Computed values

When Bi2LaPb (space group P4/mmm) is calculated with LDA, the bulk elastic modulus is 60 GPa. We ran PET-OMat-S (machine-learned potential) on CoFeNiPt (space group Pmmm) and found that its bulk elastic modulus is 179 GPa. We ran PET-OMAD-S (machine-learned potential) on Ge2Si4W3 (space group Fmm2) and found that its bulk elastic modulus is 205 GPa. When AgCuNiSn (space group F-43m) is calculated with GGA-PBE, the bulk elastic modulus is 116 GPa. When In2GaAlAs4 (space group Cm) is calculated with GGA-PBEsol, the bulk elastic modulus is 63 GPa. When Ir6Pt (space group R-3m) is calculated with PET-MAD-S 1.6 (machine-learned potential), the bulk elastic modulus is 270 GPa. We ran MACE-MPA-0 (machine-learned potential) on NiAsP (space group Pca21) and found that its bulk elastic modulus is 133 GPa. When Ag8Cl10LiNa (space group P-1) is calculated with MACE-MPA-0 (machine-learned potential), the bulk elastic modulus is 36 GPa. When CuAu-ordered AlAs2Ga is calculated with PET-OMat-S+D3(BJ) (machine-learned potential), the bulk elastic modulus is 70 GPa. We ran EAM (force field) on Fe5Ni4Pt (space group Pmmm) and found that its bulk elastic modulus is 149 GPa. When C6MoNbTa4 (space group Cm) is calculated with PET-MAD-S 1.6 (machine-learned potential), the bulk elastic modulus is 257 GPa. We ran PET-OMAD-S (machine-learned potential) on Hf2N3Sc (space group Immm) and found that its bulk elastic modulus is 235 GPa. When TiTaSiGe (space group Pmm2) is calculated with rev-vdW-DF2, the bulk elastic modulus is 150 GPa. We ran PET-OMat-S (machine-learned potential) on TiNbN2 (space group Pmm2) and found that its bulk elastic modulus is 275 GPa. When Ga4SbP3 (space group P-43m) is calculated with PET-MAD-S 1.6 (machine-learned potential), the bulk elastic modulus is 69 GPa. When NaKH2 (space group P4/mmm) is calculated with GGA-PBE, the bulk elastic modulus is 17 GPa.